DFT results

Co(C5H5)2(s), molecular crystal, sp. gr. P21/c, Z(primitive) = 2, assumed isotypic with the Fe analogue; rev-vdW-DF2; ρ_calc: 1.657 g/cm3; unit-cell length along the unique axis: 8.088 Å
Sr-substituted polar orthorhombic HfO2 with Sr on 3.12% of cation sites and 1.56% of the O sites vacant to compensate it, (001) film, +2% epitaxial strain, one Hf31SrO63 SQS supercell; r²SCAN+rVV10; mass density ρ: 10.024 g/cm3; effective frequency of the polar phonons: 280 cm-1
P:HfO2, tetragonal P42/nmc, 12.5% cation-site substitution with 3.12% cation-site vacancies as charge compensation, fully relaxed Hf27P4O64 supercell, one special quasi-random structure; r²SCAN+rVV10 (remark: the tetragonal cell is distorted, and is tetragonal only on average); mass density ρ: 9.343 g/cm3; effective frequency of the polar phonons: 258 cm-1
amorphous W36Si14N50; r2SCAN (remark: not checked against measurements; a learned potential made the glass); density: 10.64 g/cm³; rough bulk modulus: 210 GPa
solid Cu(O2CtBu), P-1 chain phase, primitive cell of 10 formula units; rev-vdW-DF2; ρ_calc: 1.680 g/cm3
tetragonal (P42/nmc) HfO2 with Y on 12.5% of the cation sites and compensating vacancies on 3.12% of the O sites, with the dopants filling adjacent cation planes in turn, normal to the polar phase's a axis, supercell of Hf28Y4O62, σij = 0 for all components; r²SCAN+rVV10 (remark: the tetragonal cell is distorted, and is tetragonal only on average); mass density ρ: 9.839 g/cm3; effective frequency of the polar phonons: 241 cm-1
La,Ti-codoped m-ZrO2 (P21/c), 12.5% La and 6.25% Ti per cation site, compensating V_O on 3.12% of O sites, fully relaxed Zr26La4Ti2O62 supercell, one special quasi-random structure; r²SCAN+rVV10; mass density ρ: 5.797 g/cm3; effective frequency of the polar phonons: 309 cm-1
O-deficient, Sr-doped monoclinic HfO2 (P21/c), 6.25% of cation sites holding Sr and 3.12% of O sites empty for charge neutrality, fully relaxed Hf30Sr2O62 supercell, one special quasi-random structure; r²SCAN+rVV10; mass density ρ: 9.691 g/cm3; effective frequency of the polar phonons: 330 cm-1
Be-substituted wurtzite Al0.75Sc0.25N, 12.5% on cation sites, with 4.17% of N sites vacant to compensate, fully relaxed Al30Sc12Be6N46 supercell, one special quasi-random structure; r²SCAN+rVV10; mass density ρ: 3.213 g/cm3; effective IR-active phonon frequency for E ⊥ c: 597 cm-1; effective polar phonon frequency (∥ c): 427 cm-1
amorphous phase of Os2Al3, liquid-quenched; PBEsol (remark: a learned potential made the glass); dens.: 10.3 g/cm3; volume change from the I4/mmm crystal with as many atoms (uncertain by 0.5 points or more): 8.9 %
O-deficient, La-doped monoclinic HfO2 (P21/c), 6.25% of cation sites holding La and 1.56% of O sites empty for charge neutrality, lattice-matched to the polar phase's (001) plane under +3% biaxial strain, own minimum-energy orientation, cation disorder from a single Hf30La2O63 SQS; r²SCAN+rVV10; mass density ρ: 9.711 g/cm3; effective frequency of the polar phonons: 319 cm-1
substoichiometric polar Pca2_1 Hf0.25Zr0.75O2 with uncompensated oxygen vacancies occupying 6.25% of the O sublattice, fully relaxed Zr24Hf8O60 supercell, one special quasi-random structure; r²SCAN+rVV10; mass density ρ: 7.096 g/cm3; effective frequency of the polar phonons: 316 cm-1
Mg/Nb co-substituted wurtzite GaN with cation-site fractions of 25% Mg and 12.5% Nb, fully relaxed Ga30Mg12Nb6N48 supercell, one special quasi-random structure; r²SCAN+rVV10; mass density ρ: 5.207 g/cm3; effective IR-active phonon frequency for E ⊥ c: 523 cm-1; effective polar phonon frequency (∥ c): 479 cm-1
Y,Si-codoped m-HfO2 (P21/c), 12.5% Y and 6.25% Si per cation site, compensating V_O on 3.12% of O sites, fully relaxed Hf26Y4Si2O62 supercell, one special quasi-random structure; r²SCAN+rVV10; mass density ρ: 9.000 g/cm3; effective frequency of the polar phonons: 345 cm-1
lanthanum-doped wurtzite AlN, 8.33% of cation sites, column-ordered along the c direction, supercell of Al44La4N48, σij = 0 for all components; r²SCAN+rVV10; mass density ρ: 3.769 g/cm3; effective IR-active phonon frequency for E ⊥ c: 583 cm-1; effective polar phonon frequency (∥ c): 566 cm-1
VSi2 in P6222, #180, randomly distributed Si vacancies, 3.2 defects per 100 lattice sites, i.e. 5% of the Si sublattice; PBEsol; ρ_calc: 4.67 g/cm3; ΔV/V0 vs. the defect-free crystal with equal site count (uncertainty ≥ 0.5 percentage points): -0.7 %
Hf0.5Zr0.5O2 in the monoclinic P21/c phase, lattice-matched to the polar phase's (001) plane under +2% biaxial strain, own minimum-energy orientation, cation disorder from a single Hf16Zr16O64 SQS; r²SCAN+rVV10; mass density ρ: 7.952 g/cm3; effective frequency of the polar phonons: 349 cm-1
titanium-doped ZrO2 in the polar Pca2_1 phase, Ti on 6.25% of cation sites, (001) film, +2% epitaxial strain, one Zr30Ti2O64 SQS supercell; r²SCAN+rVV10; mass density ρ: 5.777 g/cm3; effective frequency of the polar phonons: 279 cm-1
solid Os(acac)3, molecular crystal, space group P21/c, 4 formula units per primitive cell, hypothetical packing copied from the Ru analogue, an ordered model of a disordered crystal; rev-vdW-DF2; ρ_calc: 2.007 g/cm3; unit-cell length along the unique axis: 7.427 Å
wurtzite Al0.67Sc0.33N doped with Hf (6.25% of cation sites), charge-compensated by cation vacancies (2.08% of cation sites), fully relaxed Al28Sc16Hf3N48 supercell, one special quasi-random structure; r²SCAN+rVV10; mass density ρ: 3.954 g/cm3; effective IR-active phonon frequency for E ⊥ c: 599 cm-1; effective polar phonon frequency (∥ c): 466 cm-1
Mg/Ta co-substituted wurtzite AlN with cation-site fractions of 25% Mg and 12.5% Ta, (0001) film, -1% epitaxial strain, one Al30Mg12Ta6N48 SQS supercell; r²SCAN+rVV10; mass density ρ: 4.417 g/cm3; effective IR-active phonon frequency for E ⊥ c: 622 cm-1; effective polar phonon frequency (∥ c): 553 cm-1
amorphous W2C, without spin; RPBE on rescaled r²SCAN cells (remark: not checked against measurements; a learned potential made the glass); material density: 16.11 g/cm3
polar orthorhombic (Pca21) HfO2 with Ca on 3.12% of the cation sites and Nb on 6.25% of the cation sites, fully relaxed Hf29Nb2CaO64 supercell, one special quasi-random structure; r²SCAN+rVV10; mass density ρ: 10.067 g/cm3; effective frequency of the polar phonons: 307 cm-1
Mo3Si in Pm-3n, randomly placed Si atoms on Mo sites, 3.1 per 100 lattice sites, or 4% of the Mo sites; PBEsol; ρ_calc: 8.97 g/cm3; ΔV/V0 vs. the defect-free crystal with equal site count (uncertainty ≥ 0.5 percentage points): -0.2 %
amorphous Al2SiO5; r²SCAN+rVV10 (remark: a learned potential made the glass); material density: 2.85 g/cm3
solid W(C5H5)(CF3)(CO)3 (CF3 has SMILES F[C-](F)F), molecular crystal, space group P1, 1 formula unit per primitive cell, hypothetical packing copied from the Mo analogue; rev-vdW-DF2; ρ_calc: 2.662 g/cm3; lowest optic mode frequency at the Brillouin-zone centre: 38 cm-1
O-deficient, Mg-doped monoclinic Hf0.5Zr0.5O2 (P21/c), 3.12% of cation sites holding Mg and 1.56% of O sites empty for charge neutrality, lattice-matched to the polar phase's (111) plane under 0% biaxial strain, own minimum-energy orientation, cation disorder from a single Zr16Hf15MgO63 SQS; r²SCAN+rVV10 (remark: the monoclinic phase is strongly distorted); mass density ρ: 7.629 g/cm3; effective frequency of the polar phonons: 269 cm-1
solid Ga2(tBu-dad)2H2, molecular crystal, space group P21/c, 2 formula units per primitive cell, an ordered model of a disordered crystal; rev-vdW-DF2; ρ_calc: 1.359 g/cm3; unit-cell length along the unique axis: 9.714 Å
Li/Ta co-substituted wurtzite GaN with cation-site fractions of 12.5% Li and 12.5% Ta, fully relaxed Ga36Li6Ta6N48 supercell, one special quasi-random structure; r²SCAN+rVV10; mass density ρ: 6.419 g/cm3; effective IR-active phonon frequency for E ⊥ c: 495 cm-1; effective polar phonon frequency (∥ c): 315 cm-1
monoclinic (P21/c) ZrO2 with Si on 6.25% of the cation sites and uncompensated vacancies on 1.56% of the O sites, stress-free, one quasi-random Zr30Si2O63 cell; r²SCAN+rVV10; mass density ρ: 5.636 g/cm3; effective frequency of the polar phonons: 353 cm-1
Sc-doped wurtzite GaN with Sc on 8.33% of cation sites, (0001) film, +2% epitaxial strain, one Ga44Sc4N48 SQS supercell; r²SCAN+rVV10; mass density ρ: 5.717 g/cm3; effective IR-active phonon frequency for E ⊥ c: 524 cm-1; effective polar phonon frequency (∥ c): 496 cm-1
Yb-substituted polar orthorhombic Hf0.5Zr0.5O2 with Yb on 18.8% of cation sites and 4.69% of the O sites vacant to compensate it, fully relaxed Hf13Zr13Yb6O61 supercell, one special quasi-random structure; r²SCAN+rVV10 (remark: the polar phase is strongly distorted); mass density ρ: 8.393 g/cm3; effective frequency of the polar phonons: 280 cm-1